Computed values

When the monoclinic Pb2O3 (001) surface (P2_1/c) (10.8 Å thick film) is calculated with DFT-LDA, the ionization potential is 6.01 eV. We ran HSE06 hybrid DFT on the tetragonal CdCN2 (110) surface (I-42d) (13.8 Å thick film) and found that its ionization potential is 6.68 eV. When the monoclinic ZrF4 (001) surface (P2_1/c) (15.3 Å thick film) is calculated with WC, the ionization potential is 9.61 eV. We ran r2SCAN meta-GGA on the rhombohedral KAsF6 (11-20) surface (R-3m) (7.5 Å thick film) and found that its ionization potential is 10.08 eV. When Bi substituting for Re in a sheet of ZrReS4 (1 in 6) is calculated with r2SCAN+SOC, the ionization potential is 5.89 eV. We ran DFT-LDA on a sheet of In3GaTeSe3 (Pm) (2 layers) (remark: doubtful) and found that its ionization potential is 5.41 eV. We ran DFT-LDA on a freestanding sheet of monoclinic SrGe2I6 (C2/m) (2L) and found that its ionization potential is 6.32 eV. When the rhombohedral Mg3N2 (11-20) surface (R-3c) (8.1 Å thick film) is calculated with HSE06 hybrid DFT, the ionization potential is 3.28 eV. When the orthorhombic SrNiF4 (010) surface (Cmc2_1) (21.5 Å thick film) is calculated with HISS (remark: not the ground state), the ionization potential is 8.59 eV. When the monoclinic Ni2P2O7 (110) surface (C2/m) (9.9 Å thick film) is calculated with DFT (PBEsol) (remark: not the ground state), the ionization potential is 6.40 eV. When the orthorhombic Ca2SnS4 (100) surface (Pbam) (7.0 Å thick film) is calculated with HSE06 hybrid DFT, the ionization potential is 5.96 eV. When the (001) surface of AlSb (P42/mnm) (10.9 Å film) is calculated with HSE06 hybrid DFT, the ionization potential is 5.21 eV. Experiment gives AlSb (phase not stated) an ionisation energy of 5.22 eV (photothreshold).